Computed values

| Formula | Case | Functional | ¹H A-tensor principal component of least magnitude [MHz] | Intermediate-magnitude principal value of the ¹H hyperfine tensor [MHz] | ¹H HFC A_zz (principal value of largest magnitude) [MHz] |
|---|---|---|---|---|---|
| β-Ga₂O₃ | Li_Ga-Hᵢ pair, charge 0, spin 1/2, on the Ga site with 4 O at a mean 1.84 Å, about C1 symmetry, nucleus: H with 1 O at 0.97 Å, part of the defect, 3.36 Å from the atom with the most spin | HSE06 | -1.61 | -2.37 | 3.11 |